Calculated properties

Crystal & Symmetry & System & Method & Remark & Highest optical phonon frequency at Γ [cm-1] \\
\hline
hexagonal W2GaC & No. 194 & at 1.5 gigapascals & PBEsol & without LO-TO splitting & 652 \\